First-principles data

Compound	Space group	Functional	Mixing enthalpy with respect to P-1 K4PbO4 and P-1 K4TiO4 [meV per atom]
K8O8PbTi	#1	r²SCAN+rVV10	4.517